{"formula": "zinc blende BN", "case": "Cr_B, charge -1, spin 2, about Cs symmetry", "xc": "DD-PBE0 on HSE06 geometries", "sum of B atomic spin populations [electrons]": 0.33, "sum of Cr atomic spin populations [electrons]": 3.25, "sum of N atomic spin populations [electrons]": 0.41}